TASK predicts that near-interface V_O, a-Al2O3 on bixbyite In2O3(001) (1.9 Å into the a-Al2O3 from interface 1) (remark: one site in one model; shallow levels aren't counted; includes a wider rearrangement of the stack; a lower structure may be missing) has an energetically favoured charge state throughout the energy gap of In2O3 in the bixbyite structure of 2 e.